First-principles data

[r2SCAN+U] FeMnLaO5 (space group #55): C11 = 229 GPa, C12 = 126 GPa, C13 = 122 GPa, C22 = 348 GPa, C23 = 106 GPa, C33 = 307 GPa
[r²SCAN] RuEuGe (space group #129): principal EFG component V_zz at the Eu site = -4.97 ×10²¹ V/m², EFG asymmetry parameter η at the Eu site = 0.00, magnitude of the Eu quadrupole coupling constant = 108 MHz, highest pure quadrupole resonance frequency of europium = 32.5 MHz, principal EFG component V_zz at the Ru site = 7.18 ×10²¹ V/m², EFG asymmetry parameter η at the Ru site = 0.00
[r²SCAN] Sc4Pd2ZnIn (space group R-3m): theoretical E_g = 0.0 eV
[r²SCAN] Ca3AuZn8 (space group R3m): ρλ along the worst axis = 16.5 ×10⁻¹⁶ Ω m²
[r²SCAN] Y2ScGaN (space group P4/mmm): light transmittance τ_v of a 10 nm layer = 22 %, hyperbolic bandwidth = 0.00 eV, average interband dielectric loss factor ε″ over the 800–2500 nm band = 7.8
[r²SCAN] KO3 (space group #140): pressure coefficient of the band gap dE_g/dP = -12.3 meV/GPa, theoretical bandgap volume deformation potential α_V = 0.27 eV, theoretical V(∂E_g^dir/∂V) = 0.24 eV, fractional change in magnetic moment per fractional change in volume = 0.05, modulus of hydrostatic compression = 22.3 GPa
[r2SCAN+rVV10] C15H14INO (space group #4): hull distance = 204 meV atom⁻¹, E_coh = 4.99 eV/atom, ρ_calc = 1.86 g/cc, formation enthalpy with spin-orbit coupling = -0.070 eV/atom
[r2SCAN+rVV10 shifted to the HSE06 gap] BaCaAg2Sb2 (space group P-3m1): RI (long-wavelength limit) = 3.55, optical permittivity ε_opt = 12.6, index of refraction at 589 nm = 4.60, zero-frequency electronic birefringence Δn(0) = 0.313, refractive-index anisotropy at 589 nm = 0.318, direct optical absorption onset E_onset at 1 μm⁻¹ = 1.14 eV
[r2SCAN+rVV10] AuGaBi3 (space group Ima2): Fermi-level DOS projected onto Au 5d orbitals (per eV per Au atom) = 0.065, Fermi-level DOS projected onto Ga 4s orbitals (per eV per Ga atom) = 0.076, Fermi-level DOS projected onto Ga 4p orbitals (per eV per Ga atom) = 0.17, Fermi-level DOS projected onto Bi 6s orbitals (per eV per Bi atom) = 0.029, Fermi-level DOS projected onto Bi 6p orbitals (per eV per Bi atom) = 0.33
[r²SCAN] Mg2InVO6 (space group R3): shear modulus μ = 70.7 GPa, elastic modulus (E) = 184 GPa, Poisson ratio = 0.30, ρ_calc = 4.85 g/cc, modulus of hydrostatic compression = 154 GPa, universal elastic anisotropy (A_U) = 0.54
[r²SCAN] Al2AgLaSi (space group #107): B_0 = 88 GPa
[r²SCAN] Pd9La2Ca (space group #123): shortest Ca–Pd distance = 2.91 angstrom, minimum Pd–Pd interatomic distance = 2.91 angstrom, shortest La–Pd distance = 2.93 angstrom